{"formula": "BaCu2S2", "sg": "I4/mmm", "xc": "DFT (r2SCAN)", "formation energy [eV/atom]": -1.1}
{"formula": "Mg5Ir2Pt", "sg": "R-3m", "xc": "DFT (r2SCAN)", "formation energy [eV/atom]": -0.5}
{"formula": "orthorhombic CsFe₄S₄I", "sg": "Cmmm", "xc": "DFT (r2SCAN)", "formation energy [eV/atom]": -0.8}
{"formula": "monoclinic Cs₄CuO₃", "sg": "C2/m", "xc": "DFT (r2SCAN)", "formation energy [eV/atom]": -1.1}
{"formula": "orthorhombic BiSeI", "sg": "Pnma", "experimental value": "formation enthalpy = -27.2 kcal/mol (vapour pressure measurement)", "xc": "HSE06+D3", "formation energy [eV/atom]": -0.5}
{"formula": "orthorhombic K₂NaAlN₂", "sg": "Ibam", "xc": "DFT (r2SCAN)", "formation energy [eV/atom]": -0.4}
{"formula": "CaCd2S3", "sg": "P-3m1", "xc": "r2SCAN+rVV10", "formation energy [eV/atom]": -1.3}
{"formula": "orthorhombic CuTa₂O₆", "sg": "Immm", "xc": "DFT-PBE", "formation energy [eV/atom]": -2.3}